orthorhombic magnesium silicon nitride (Pna2<sub>1</sub>, #33), ε<sub>biax</sub> = +0.8% in the (001) plane by DFT-r2SCAN -> cell volume per atom 10.7 Å^3/atom
Cs2Ge2BrCl5 (Cm) by r2SCANh+SOC -> computed VBM–CBM gap 3.52 eV
Mo3S3Se2Te (P3m1) by BEEF-vdW -> cell volume per atom 21.6 Å^3/atom
rock-salt aluminum nitride, ε<sub>biax</sub> = -3% in the (110) plane, all other strains zero by DFT-PBEsol -> strain energy per atom 35.64 meV/atom, mean in-plane stress σ<sub>∥</sub> (positive = tensile) -24.32 GPa
hexagonal PdVGe (P-62m, #189) by DFT-HSE06 (remark: not the ground state; doubtful: it includes the strain energy of another functional's geometry) -> E<sub>f</sub> -0.58 eV atom⁻¹
LaScInN3 (P2/m) by MACE-MPA-0 (machine-learned potential) -> cell volume per atom 14.4 Å^3/atom
cubic RuTaAs (F-43m, #216) by DFT-r2SCAN -> bulk modulus B 207 GPa
tetragonal ScLuO<sub>2</sub>S (P4mm, #99), using the LaScO<sub>2</sub>S cell parameters by DFT-r2SCAN (remark: without LO-TO splitting) -> highest phonon wavenumber at q = 0 (without LO–TO splitting) 498 cm⁻¹
CsRb2I3 (P-3m1) by N12 -> m<sub>h</sub>* (harmonic average over directions) 1.278 m0, Hill-averaged shear modulus G<sub>H</sub> 4.58 GPa, VRH Young's modulus 11.65 GPa, elastic stiffness c11 14.23 GPa, elastic stiffness c12 4.68 GPa
YAlF6 (Fm-3m), -1.5% biaxial strain in the (001) plane by BLYP (remark: without LO-TO splitting) -> highest phonon wavenumber at q = 0 (without LO–TO splitting) 653 cm⁻¹
monoclinic RaS<sub>2</sub> (C2/c, #15) by DFT-PBEsol -> cell volume per atom 30.5 Å^3/atom
orthorhombic SbNbO<sub>4</sub> (Cmc2<sub>1</sub>, #36), ε<sub>biax</sub> = +0.8% in the (001) plane by PET-MAD-S 1.6+D3(BJ) (machine-learned potential) -> lowest q = 0 optical phonon frequency ν<sub>opt</sub> (minus sign if imaginary) 46.81 cm⁻¹
tetragonal CuAgBa<sub>2</sub>Te<sub>2</sub>F<sub>2</sub> (P-4m2, #115), at a pressure of 3 GPa by DFT-r2SCAN -> lowest q = 0 optical phonon frequency ν<sub>opt</sub> (minus sign if imaginary) 15.60 cm⁻¹, direction-averaged optical dielectric constant 6.037, directionally averaged long-wavelength refractive index 2.457
rhombohedral NiSr<sub>2</sub>Ge (R3m, #160) by DFT-r2SCAN -> DOS within ~0.2 eV of E<sub>F</sub> 0.829 states/eV per atom, average Fermi velocity 2.694 10⁵ m/s, Drude ħω_p (rms average over x, y and z) 2.891 eV, Drude ħω_p (ab-plane component) 3.456 eV, Drude plasma frequency for light polarized along c 1.086 eV, direction-averaged ρλ 22.84 10⁻¹⁶ Ω m²
In4NAs2Bi (I-4) by SevenNet-l3i5 (machine-learned potential) -> cell volume per atom 27.6 Å^3/atom
SrCaNI (P-6m2) by PET-OMat-S (machine-learned potential) -> lowest q = 0 optical phonon frequency ν<sub>opt</sub> (minus sign if imaginary) 44.51 cm⁻¹, κ<sub>l</sub>,avg (300 K) 2.237 W m⁻¹ K⁻¹, phonon thermal conductivity perpendicular to the c-axis at 300 K 2.703 W m⁻¹ K⁻¹, κ<sub>L</sub> along the c axis at 300 K 1.304 W m⁻¹ K⁻¹, lattice thermal conductivity (κ<sub>xx</sub> + κ<sub>yy</sub> + κ<sub>zz</sub>)/3 at 300 K with one isotope per element 2.239 W m⁻¹ K⁻¹